Simulation summary

alpha-Sn in Fd-3m by DFT (PBE) → calculated Vickers hardness (empirical relation) 3.114 GPa, longitudinal wave velocity of the polycrystalline aggregate 3.445 km/s, aggregate shear-wave velocity V_S 1.964 km/s, Debye temperature Θ_D from the average sound velocity 195.2 K; vs experiment: Debye temperature 210 K (gray); Sn (I41/amd): Vickers hardness 7 kgf/mm² (microhardness), longitudinal speed of sound 3.32 km/s (298 K), transverse speed of sound 1670 m/s (298 K, rolled)
gallium antimonide by DFT (PBEsol) → calculated Vickers hardness (empirical relation) 4.706 GPa, longitudinal wave velocity of the polycrystalline aggregate 4.092 km/s, aggregate shear-wave velocity V_S 2.367 km/s, Debye temperature Θ_D from the average sound velocity 255.8 K; vs experiment: microindentation hardness 4.48 GPa, longitudinal speed of sound 4.26 km/s (298 K), transverse speed of sound 2.52 km/s, Debye temperature 265 K
indium antimonide by r2SCAN meta-GGA → calculated Vickers hardness (empirical relation) 3.385 GPa, longitudinal wave velocity of the polycrystalline aggregate 3.622 km/s, aggregate shear-wave velocity V_S 2.005 km/s, Debye temperature Θ_D from the average sound velocity 202.9 K; vs experiment: microindentation hardness 217 kgf/mm² (zincblende, polycrystal), longitudinal speed of sound 3.7 km/s, transverse speed of sound 1.91 km/s (293 K), Debye temperature 203 K